r²SCAN with a full core hole gives an O atom (neighbours Zn at 2.06 Å (which has 4 O), In at 2.11 Å (5 O), In at 2.15 Å (5 O), In at 2.24 Å (6 O); 2.32 Å from the defect) at an O vacancy (charge +2; the missing O was bonded to 2 In, 1 Ga and 1 Zn; nearest metals In at 2.3 Å, In at 2.3 Å, Zn at 2.5 Å, Ga at 2.9 Å and Ga at 3.2 Å) in InGaZnO4 with an amorphous structure (broadening width 1 eV, energies corrected to reproduce the experimental peak in ZnO) (remark: such values missed their lab check; a learned potential made the glass) an O K-edge XANES onset energy at σ = 0.25 Mb of 531.94 eV, a center of gravity of the O K-edge absorption from 528 to 548 eV of 538.11 eV, an O K-edge NEXAFS peak position (1st of 2) of 533.3 eV and an O K-edge NEXAFS peak energy (2nd peak out of 2) of 537.9 eV.